Simulation summary

We ran PBEsol on Pt on the Ni site in Li2NiCuO4 [#10] (substituted fraction x = 1/4) and found that its average DOS within approximately ±0.4 eV of the Fermi level is 0.208 states/eV per atom.
We ran PBEsol on the neutral Ni vacancy in V3Ni4Si4 [#71] (33-atom supercell) and found that its average DOS within approximately ±0.4 eV of the Fermi level is 0.857 states/eV per atom.
When Sr6N2OF3 [#12] is calculated with MS1, the average DOS within approximately ±0.4 eV of the Fermi level is 0.245 states/eV per atom.
When the neutral Mo vacancy (site 2 of 2) in Rb2Mo3As3 [#187] (32-atom supercell) is calculated with r2SCAN+rVV10, the average DOS within approximately ±0.4 eV of the Fermi level is 0.429 states/eV per atom.
When W substituting for Fe in Fe2O3 [R-3c] (1 in 16) is calculated with MS-B86bl, the average DOS within approximately ±0.4 eV of the Fermi level is 0.318 states/eV per atom, the spin polarization near EF is -63.05 %, the total spin moment per cell is 36 μ_B and the maximum atom-resolved spin moment is 3.865 μ_B.
When RuCu4Al5 [#8] is calculated with r2SCAN+rVV10, the average DOS within approximately ±0.4 eV of the Fermi level is 0.303 states/eV per atom.
When Pb on the Bi site in Cu4Sn3Bi [#25] (substituted fraction x = 1/4) is calculated with LDA, the average DOS within approximately ±0.4 eV of the Fermi level is 0.350 states/eV per atom.
We ran HSE06 on neutral Sb on the Ni site in Ni3AuSb8 [#148] (48-atom supercell) and found that its average DOS within approximately ±0.4 eV of the Fermi level is 0.328 states/eV per atom.
We ran MS1 on LaIr4B4 [#86] and found that its average DOS within approximately ±0.4 eV of the Fermi level is 0.322 states/eV per atom.
When Ag substituting for Pd in FePtPdCu [I-4m2] (1 in 8) is calculated with MS-PBEl, the average DOS within approximately ±0.4 eV of the Fermi level is 0.455 states/eV per atom, the spin polarization near EF is -39.02 %, the total spin moment per cell is 31.15 μ_B and the maximum atom-resolved spin moment is 3.328 μ_B.
When neutral Rh on the Y site in YScRhNi [#216] (32-atom supercell) is calculated with BEEF-vdW, the average DOS within approximately ±0.4 eV of the Fermi level is 0.652 states/eV per atom.
We ran SCAN+rVV10 on Mg4Pd2Ag3 [#164] and found that its average DOS within approximately ±0.4 eV of the Fermi level is 0.334 states/eV per atom.
When As on the Fe site in L12 Fe3Pt (substituted fraction x = 1/24) is calculated with PBEsol, the average DOS within approximately ±0.4 eV of the Fermi level is 1.165 states/eV per atom, the spin polarization near EF is -26.41 %, the total spin moment per cell is 60.71 μ_B and the maximum atom-resolved spin moment is 2.589 μ_B.
We ran r²SCAN on Cd on the Au site in Sr3Pt7Au2 [#12] (substituted fraction x = 1/6) and found that its average DOS within approximately ±0.4 eV of the Fermi level is 0.487 states/eV per atom.
When Ta on the Ti site in HfTiIr2Co2Zn2 [#115] (substituted fraction x = 1/4) is calculated with HISS, the average DOS within approximately ±0.4 eV of the Fermi level is 0.309 states/eV per atom.
We ran SOGGA on Pb on the Sn site (site 1 of 3) in Sn3Ge6Si [#8] (substituted fraction x = 1/9) and found that its average DOS within approximately ±0.4 eV of the Fermi level is 0.072 states/eV per atom.